First-principles data

compound	space group	system	method	remark	result
Pd5Fe	Cm	-	DFT-PBEsol	-	magnetization M 0.8 μB/atom
(11-20)-oriented ordered Mg0.5Cd0.5S surface	P3m1	film thickness 8.1 Å	PBE+D3	-	electron affinity χ 3.8 eV
gallium(II) telluride	-	neutral Ga-site vacancy in a sheet, 36 atoms/cell	PBE+D4	doubtful	E_vac − EF 5.2 eV
(11-20)-oriented AlNiMn surface	P6_3/mmc	film thickness 6.2 Å	DFT (LDA)	-	E_vac − EF 4.7 eV
ordered InAl0.5Ga0.5O3	R3	-	DFT-PBE	-	mh* (harmonic average over directions) 1.716 m_e
TiZrPbSrO6	I-4	-	DFT-r2SCAN	doubtful	electron effective mass m* 0.84 m_e
SnGeTe2	Cm	-	PET-OMat-S (machine-learned potential)	-	ΔEf -0.2 eV/atom
(11-20)-oriented GeSiCSn surface	R3m	film thickness 3.8 Å	DFT-PBE	-	specific surface energy 0.8 J m⁻²